Simulation summary

Task: estimate the rev-vdW-DF2 result for Hf(NH)Cl* on Hf/N-terminated HfN(100).
Answer: closest Hf(ads)–N(surf) contact 2.06 Å, shortest bond from adsorbate Hf to surface Hf 3.05 Å, closest Cl(ads)–Hf(surf) contact 2.70 Å, closest N(ads)–Hf(surf) contact 2.14 Å, length of the Hf–Cl bond in the adsorbed state 2.52 Å and length of the Hf–N bond in the adsorbed state 1.98 Å

Q: What does r2SCAN+rVV10 give for Hf(NEt2)4 adsorbed on bare TiN(100) (adsorbed as the whole molecule, 0.56 per square nanometre)?
A: The shortest bond length between an Hf atom of the adsorbate and an N atom of the surface is 2.57 Å, the shortest bond length between an N atom of the adsorbate and an Ti atom of the surface is 2.48 Å, the largest change in d(Hf–N) from the free to the adsorbed molecule is 0.145 Å, the largest change in d(C–N) from the free to the adsorbed molecule is 0.038 Å and the largest change in d(C–H) from the free to the adsorbed molecule is 0.014 Å.